Computed values

formula & symmetry & case & method & result \\
\hline
Cs$_{4}$Ag$_{2}$VAsTe$_{8}$ & P-1 & - & r2SCAN+rVV10 & atomic volume 38 Å³/atom \\
Ti$_{16}$Ge$_{8}$O$_{47}$Se & P1 & no spin & DFT-HSE06 & calculated electronic band gap 3.7 eV \\